compound & symmetry & system & functional & remark & result \\
\hline
NiThN$_{2}$ & P-42$_{1}$m & - & r2SCAN & - & magnetization M 0.00 μB per atom \\
ordered K$_{0.5}$Na$_{0.5}$CdF$_3$ & #26 & - & r2SCAN & - & volumetric mass density 4.42 g/cm3; decomposition energy ΔE$_{d}$ (compound minus competing phases) 26 meV per atom; cohesive energy per atom 3.60 eV per atom \\
Hg$_{3}$S$_{2}$F$_{2}$ & I2$_{1}$3 & O at the F position & r2SCAN & - & emission FWHM at room temperature 0.42 eV; defect Huang-Rhys factor S 28.7 \\
ScIn(AsO$_{4}$)$_{2}$ & P2$_{1}$/c & - & r2SCAN & - & volumetric mass density 4.58 g/cm3; decomposition energy ΔE$_{d}$ (compound minus competing phases) 23 meV per atom; cohesive energy per atom 4.92 eV per atom \\
NaLuO$_{2}$ & C2/m & - & r2SCAN & - & formation energy per atom -3.06 eV per atom \\
MgCd & Pmma & (100) surface & learned potential, on a structure that it relaxed and DFT didn't & - & machine-learning force field (MLFF) adsorption energy ΔE$_{ads}$ of Cl at a geometry relaxed only with the MLFF -1.73 eV \\
SrMo2N3 & P-6m2 & (11-21) surface & r2SCAN+rVV10 & - & specific surface energy 1.13 J/m² \\
Li$_{3}$Mg$_{2}$TaO$_{6}$ & C2/m & - & r2SCAN & - & magnetization M 0.00 μB per atom \\
TbTh2Al6 & P6/mmm & - & r2SCAN & - & volumetric mass density 6.29 g/cm3; decomposition energy ΔE$_{d}$ (compound minus competing phases) 31 meV per atom; density of states at the Fermi level 0.46 per eV per atom \\
ThW2O8 & P-3m1 & - & rev-vdW-DF2 & - & volumetric mass density 6.73 g/cm3; decomposition energy ΔE$_{d}$ (compound minus competing phases) 75 meV per atom \\
Au(100)|MgO|MgO|MnO at −2% strain & - & - & PBE & - & workfunction 3.50 eV; energy of ordering (ΔE$_{order}$) -52.4 meV; work of separation 1.50 J/m² \\
WS$_{2}$:Nb ([Nb] = 10^20 cm⁻³, growth temperature 1100 °C, anion share 0.9) & - & - & HSE06 defect energies with mass action & in holes, at the solubility limit & base-10 logarithm of the doping limit per cm³ 20.69 \\